Simulation summary

α-gallium mononitride, technetium dopant on a gallium site, most stable configuration of each charge state
functional: HSE
remark: not checked against measurements
(0/+1) thermodynamic transition level above the valence band edge: 2.36 eV
pressure coefficient of the (+1/0) charge transition level with respect to the valence band edge: 2 meV/GPa
d[EC − ε(+1/0)]/dP: 36 meV/GPa

Si, v(Si)–Ge(Si) pair, net spin moment: 0 μB for charge +2, 1 μB for charge +1
functional: HISS
remark: this method missed its lab check
(+1/+2) thermodynamic transition level above the valence band edge: 0.18 eV
(+1/+2) thermodynamic transition level below the conduction band edge: 1.24 eV

monoclinic Ga₂O₃, Rh(Ga), Wyckoff position 4i, 6-fold coordinated by O, average bond length 2.00 Å
functional: DD-RSH-CAM
remark: less sure for a partly filled d or f shell; the host's gap may be too wide
(0/+1) thermodynamic transition level above the valence band edge: 2.28 eV
(0/+1) thermodynamic transition level below the conduction band edge: 3.46 eV

GaInO₄Zn (space group R3m), Ir(Ga)
functional: r²SCAN with HSE06 band edges
remark: spin-orbit coupling matters here, and is left out; less sure for a partly filled d or f shell; the host's gap may be too narrow
(+1/+2) thermodynamic transition level above the valence band edge: 1.08 eV
(+1/+2) thermodynamic transition level below the conduction band edge: 1.95 eV
(0/+1) thermodynamic transition level above the valence band edge: 1.98 eV
(0/+1) thermodynamic transition level below the conduction band edge: 1.04 eV
(-1/0) thermodynamic transition level above the valence band edge: 2.88 eV
(-1/0) thermodynamic transition level below the conduction band edge: 0.15 eV